Simulation summary

SrCa3Al2Si6 (P-3m1)
functional: r2SCAN
Allen-Dynes logarithmic average frequency ωln calculated with the r2SCAN functional: 16.8 meV
intrinsic London penetration depth calculated with r²SCAN: 69 nm
r2SCAN superconducting coherence length in the clean limit: 151 nm
r2SCAN superconducting gap anisotropy on the Fermi surface: 44 %
λep⟨(ħω)²⟩ with the r²SCAN functional: 330 meV²